Simulation summary

DFT-r2SCAN run on NbV2Ru3 in Pmma, No. 51 finished: hull distance = 66 meV atom⁻¹
DFT-r2SCAN run on BaPtSn2 in Cmcm, No. 63 finished: main component V_zz of the EFG tensor at Pt = 8.87 ×10²¹ V/m², platinum electric field gradient (EFG) asymmetry parameter = 0.97
DFT-r2SCAN run on BeSeO3·H2O in P212121, No. 19, absolute temperature 300 K finished: κ_ph = 2.5 W m⁻¹ K⁻¹, isotopically pure lattice thermal conductivity = 2.6 W m⁻¹ K⁻¹, lattice thermal conductivity κ_L for 100 nm grains = 2.1 W m⁻¹ K⁻¹, thermal diffusivity α (lattice only) = 1.1 mm²/s, heat-capacity-weighted mean anharmonic linewidth relative to frequency (%) = 2.4
DFT-r2SCAN run on Ti2NbSn in Ama2, No. 40 finished: magnetic ordering temperature in the mean-field approximation = 255 K, Weiss temperature = 254 K
r²SCAN+U run on A-site-ordered perovskite YCu3Fe4O12, absolute temperature 300 K finished: lattice thermal conductivity κ_L for 100 nm grains = 3.6 W m⁻¹ K⁻¹, C_V/V = 3.17 MJ/(m³ K), heat-capacity-weighted mean anharmonic linewidth relative to frequency (%) = 2.9, cubic-to-harmonic force ratio in percent at classical thermal displacements = 14
DFT-HSE06 run on 2H-molybdenum disulfide in P63/mmc, No. 194, complex of a P substitutional on S and a Nb substitutional on Mo finished: (−1/0) level relative to the valence band maximum = 0.11 eV
r²SCAN+rVV10 run on V(100)/NbAs(001) stack (remark: the work of separation and contact potential missed their lab checks) finished: work of separation = 3.00 J m-2, work function of V minus that of NbAs = -0.69 eV
r²SCAN + spin-orbit coupling run on Ba3Cd2Sb4 in C2/m, No. 12, holes (remark: The undoped crystal's own electrons and holes change the coefficient by 10 μV/K or more up to 10²⁰ per cm³ at 300 K, up to 10²⁰ at 600 K and up to 10²¹ at 900 K, and the second set's often at heavier doping and lower temperature too. Those values, of which some even have their sign reversed, hang on the overlap, and on giving electrons and holes the same relaxation time. r2SCAN can close a real gap. HSE06 gives these bands no gap) finished: maximum power factor per unit relaxation time (PF/τ) at room temperature = 2.5 ×10¹⁰ W/(m K² s)
DFT-r2SCAN run on Li4UTi3S8 in R-3m, No. 166 finished: average partial charge on lithium by Bader partitioning = 0.91 e, average partial charge on uranium by Bader partitioning = 2.02 e, average partial charge on titanium by Bader partitioning = 1.65 e, average partial charge on sulfur by Bader partitioning = -1.32 e
DFT-HSE06 run on Tl2VIBr5 in Imm2, No. 44 finished: calculated lowest direct bandgap = 1.34 eV, calculated electronic band gap E_g with SOC included = 1.00 eV
DFT-r2SCAN run on Y2Ir5SnSi2 in P4/mbm finished: silicon electric field gradient (EFG) asymmetry parameter = 0.41
DFT-r2SCAN run on Sc3IrC4 in C2/m, No. 12 finished: main component V_zz of the EFG tensor at Ir = 17.2 ×10²¹ V/m², iridium electric field gradient (EFG) asymmetry parameter = 0.31, magnitude of e²qQ/h at the Ir site = 340 MHz, maximum iridium nuclear quadrupole resonance (NQR) frequency = 173 MHz